formula  space group  case  theory  remark  result
ZnRh4Hf2Sc  R-3m, no. 166  (10-10)-oriented surface, 6.4 Å thick film  HSE06  -  N(E) within ~0.2 eV of EF 0.414 states/eV per atom
PdIrGe2  Pmn21, no. 31  -  HSE06  doubtful: it includes the strain energy of another functional's geometry  E_form -0.5 eV/atom
NbSc2LiO6  R3, no. 146  neutral point defect V_Nb, 40-atom host supercell  r2SCAN+rVV10  -  calculated largest gap near EF 2.691 eV; calculated energy gap between occupied and unoccupied states 0.685 eV
beta-SrCN2  R-3m  As substituting for N, 1 in 16  N12-SX  -  calculated largest gap near EF 3.761 eV; calculated energy gap between occupied and unoccupied states 3.761 eV
Cd5STe3Se  Cm, no. 8  -  r2SCAN  -  mean interatomic distance between tellurium and its 6 nearest neighbouring atoms 3.030 Å; mean interatomic distance between selenium and its 6 nearest neighbouring atoms 2.905 Å
Al2GaInP2Sb2  Cm, no. 8  (010)-oriented surface, 4.1 Å thick film  PBEsol  -  EA 3.7 eV
Y6Mn2Al2PS13  P1  -  evGW0@r2SCAN  not the ground state; doubtful  calculated largest gap near EF 1.383 eV; calculated energy gap between occupied and unoccupied states 0.970 eV
In2NiTe4  I-4, no. 82  point defect I_Te, substituted fraction x = 1/20  optPBE-vdW  doubtful: it includes the strain energy of another functional's geometry  substitution energy E_sub -0.4 eV